formula  case  method  remark  result
Ru(0001), with a quarter layer of O in hcp hollows (2×2)  surface Ru atom (bonded to 9 Ru, and to N of the adsorbate; 1.2 Å below the adsorbate-free surface's top heavy atom) beside intact adsorbed BuNH2, coverage 0.99 per nm²  r²SCAN ΔSCF on r²SCAN+rVV10 geometries  its lab check passed, but had no case like this  binding energy of the Ru 3d5/2 photoemission line (zero at the Fermi level, calibrated using one measured line) 279.70 eV; Ru 3d5/2 BE shift from the substrate signal -0.29 eV; Ru 3d5/2 core-level shift excluding final-state screening, relative to the same line of the substrate -0.27 eV; final-state component of the Ru 3d5/2 CLS (referenced to the substrate line) -0.02 eV
clean RuAl(110) slab  surface Ru atom (bonded to 6 Al and 4 Ru, and to Cl of the adsorbate; level with the adsorbate-free surface's top heavy atom; one of 3 alike) beside reacted SiCl4 (split into Cl2Si (on Ru) and 2 × Cl (on Al and Ru)), surface coverage 1.00 nm⁻²  r²SCAN ΔSCF on r²SCAN+rVV10 geometries  its lab check passed, but had no case like this; its calibration, in a metal, may not carry over; other products may be lower  binding energy of the Ru 3d5/2 photoemission line (zero at the Fermi level, calibrated using one measured line) 278.64 eV